With DFT-PBEsol, we obtain for a vanadium-for-palladium substitution in delta-Al3Pd2 (substitution level 1/18) a substitutional energy of 3.02 eV.

With DFT-PBEsol, we obtain for a neutral missing plutonium atom (v_Pu) in plutonium trichloride in P63/m, no. 176 (24-atom cell, Cl-rich growth conditions) (remark: doubtful) an energy of formation of -1.64 eV.

Calculations on the (001) surface of Ti2NbAl9 in Immm (11.5 Å film) with hybrid DFT (HSE06) yield an electron work function of 4.44 eV.

With DFT (r2SCAN), we obtain for an yttrium-for-indium substitution (Y_In) in zinc-blende indium(III) antimonide (substitution level 1/16) an a of 6.581 Å, an avg. dopant–NN distance (4 neighbors) of 2.976 Å and a change in average atomic volume of 1.129 %.

Calculations on Zn substituting for Ir in MoIr3 in P63/mmc (1 in 18) with hybrid DFT (HSE06) yield an electronic DOS in a window of about ±0.4 eV centered on the Fermi energy of 0.485 states/eV per atom.

Calculations on neutral antisite tantalum on the gold sublattice (Ta_Au) in AuTa3 in P4/mmm, no. 123 (32 atoms/cell) with AM05 yield an electronic DOS in a window of about ±0.4 eV centered on the Fermi energy of 0.876 states/eV per atom.

With hybrid DFT (HSE06), we obtain for a neutral Sb-on-V antisite in V4Co5Sb5 in I-4 (28-atom cell, from the pure elements) an energy of formation of 1.96 eV.

With DFT (r2SCAN), we obtain for ordered ZnGe0.5Si0.5P2 in I-4, no. 82 a computed widest DOS gap near the Fermi level EF of 1.407 eV and a computed energy gap between occupied and unoccupied states of 1.407 eV.

Calculations on an iron-for-ruthenium substitution (Fe_Ru) in RuTa3 in Pm-3n, no. 223 (substitution level 1/8) with AM05 (remark: doubtful: it includes the strain energy of another functional's geometry) yield a substitutional energy of 0.76 eV.

With DFT (r2SCAN), we obtain for a (10-10)-oriented Al2Ga3SbN3As3 surface in P31m, no. 157 (15.4 Å slab) a specific surface energy of -0.69 J/m².

Calculations on a (110)-oriented Al5Ni4Ru surface in C2/m, no. 12 (7.7 Å slab) with TM (remark: doubtful: it includes the strain energy of another functional's geometry) yield a specific surface energy of 2.38 J/m².

With vdW-DF-cx, we obtain for a (11-20)-oriented MnLaSbO6 surface in P312, no. 149 (10.2 Å slab) an IP of 5.53 eV.